hybrid DFT (HSE06) run on MgLa2Li3Al4 (No. 115), cell parameters taken from MgLa2Zn3Al4 finished: calculated band gap = 0.0 eV
HSE12s run on In4AsPSb2 (No. 82), under +0.75% shear between [001] and [110] finished: calculated band gap = 0.5 eV
HSE06+D3(BJ) run on Hf3S5Te (No. 156), under +3% shear between [11-20] and [0001] finished: calculated band gap = 0.0 eV
HSE12 run on Ba2SiTeSe3 (No. 11) finished: calculated band gap = 3.0 eV
r2SCAN-L run on CdAg5Zn2 (No. 139) finished: calculated band gap = 0.0 eV
vdW-DF2 run on C26H16O2 (No. 14), external pressure of 0.5 GPa finished: calculated band gap = 1.9 eV
DFT (LDA) run on Ta3Rh3Cu4 (No. 156) finished: calculated band gap = 0.0 eV
SCAN run on ReB3 (R-3m), -3% biaxial strain in the (0001) plane finished: calculated band gap = 0.0 eV